DFT results

compound	symmetry	system	theory	remark	result
In$_4$CdZnSe$_8$	C2, monoclinic	+1% strain along [001], no Poisson relaxation	LDA	-	m$_h$* (harmonic average over directions) 0.257 m₀
Ti$_2$ZrPb$_3$O$_9$	Cmm2, orthorhombic	-	PBE+rVV10L	-	m$_h$* (harmonic average over directions) 0.579 m₀
PtFeSb	P$\bar{6}$2m, hexagonal	under an applied pressure of 6 GPa	PBE	doubtful	cell parameter a 7.538 Å
Co2InSb	P21	+1.5% uniaxial strain along [001]	r2SCAN	-	energy relative to the unstrained structure 1.166 meV atom⁻¹; uniaxial stress (tension positive) 1.675 GPa
Ru2CoNi	Pmmm	-	PBE	-	magnetic moment per atom 0.37 μ_B/atom
InKP$_2$S$_7$	C2, monoclinic	(010) biaxial strain, ε$_∥$ = +3%, ε$_⊥$ = 0	r2SCAN	-	nearest-neighbor distance averaged over all atoms 2.211 Å; shortest P nearest-neighbour distance 2.011 Å; longest P–neighbour distance in the first coordination sphere 2.170 Å
W$_2$ZnMgO$_8$	P2, monoclinic	-	PET-OMAD-S+D3(BJ) (machine-learned potential)	-	lowest zone-centre optic mode frequency (negative when imaginary) 95.97 cm-1
Ga$_5$InP$_3$As$_3$	Pm, monoclinic	uniaxial strain ε = +3% along [001]	PBE0@PBE	-	calculated electronic band gap 1.96 eV
MoSeTe	-	ultrathin sheet, uniaxial strain ε$_{xx}$ = -3%, x ∥ shortest lattice vector	PBE	doubtful	EA 3.43 eV
Si5C3	Pm	-	r2SCAN	-	cell parameter a 5.733 Å; cell parameter along the b axis 3.176 Å; lattice constant c 5.891 Å; ρ 2.883 g/cm3; nearest-neighbor distance averaged over all atoms 1.842 Å; lattice angle β of the conventional cell 108.7 °
ZnCuS$_2$	Pmc2$_1$, orthorhombic	-	PBEsol	-	mean density of states in a window of roughly ±0.2 eV centred on E$_F$ 0.595 states/eV per atom
Si$_2$GeO$_6$	C222, orthorhombic	under an applied pressure of 10 GPa	r2SCAN	-	atomic volume 13.4 Å³ per atom